Task: estimate the PBEsol result for trigonal chromium oxide (Cr3O) (P-31c, no. 163) (+1.2% uniaxial strain along [0001]).
Answer: cell volume per atom 10.0 Å3/atom

Q: What does PBE+D3(BJ) give for cubic SnS2 (tin(IV) sulfide) (Fd-3m, no. 227)?
A: The Hill shear modulus is 28.52 GPa, the E_VRH is 70.03 GPa, the stiffness matrix element C11 is 68.77 GPa, the stiffness matrix element C12 is 29.88 GPa and the stiffness matrix element C44 is 36.87 GPa.

Q: What does SCAN give for orthorhombic barium strontium zirconium oxide (BaSrZr2O6) (Amm2, no. 38)?
A: The calculated E_g is 3.84 eV.

Task: estimate the LDA result for SnCSi2O8 (C2) (at 2 GPa).
Answer: electron effective mass m* 0.62 mₑ

Task: estimate the PBEsol result for hexagonal CuLu3S3Te2 (P-62m, no. 189) (remark: without LO-TO splitting).
Answer: highest-frequency Γ mode without LO–TO splitting 372 cm⁻¹

Task: estimate the PBE result for Ca3Ni2Al7 (R-3m).
Answer: E_f -0.41 eV/atom

Q: What does PET-MAD-S 1.6 (machine-learned potential) give for rhombohedral ordered Si0.5Ge0.5 (R3, no. 146)?
A: The cell volume per atom is 19.4 Å3/atom.

Q: What does MACE-MPA-0 (machine-learned potential) give for Sr2NbSnO6 (P4/mmm)?
A: The bulk modulus is 130 GPa.

Q: What does r2SCAN give for tetragonal CNTiZr (P4/mmm, no. 123) (+1.5% uniaxial strain along [100])?
A: The average DOS within approximately ±0.2 eV of the Fermi level is 0.319 states/eV per atom, the average electron speed at the Fermi level is 6.376 10⁵ m/s, the strain-induced change in total energy is 3.101 meV per atom and the σ_uniaxial (tensile > 0) is 6.008 GPa.

Task: estimate the PBE result for cubic AuO2 (gold dioxide) (Fm-3m, no. 225) (remark: doubtful: it includes the strain energy of another functional's geometry).
Answer: energy relative to the Fd-3m phase 202.3 meV per atom

Q: What does PBEsol give for orthorhombic CCsNS (Pnma, no. 62) (remark: without LO-TO splitting)?
A: The highest-frequency Γ mode without LO–TO splitting is 2068 cm⁻¹.

Q: What does MACE-MPA-0 (machine-learned potential) give for trigonal C3Ge2Sn2V3 (P3m1, no. 156)?
A: The cell volume per atom is 16.5 Å3/atom.